With SevenNet-l3i5+D3(BJ) (machine-learned potential), we obtain for CaSiF6 (R-3) (-1% uniaxial strain along [0001]) an average volume per atom of 13.5 A^3/atom.
With LDA, we obtain for Sr3GeO (Pnma) (4 GPa) (remark: doubtful: the gap is so narrow that the bands may be crossed or inverted) a calculated energy gap of 0.06 eV.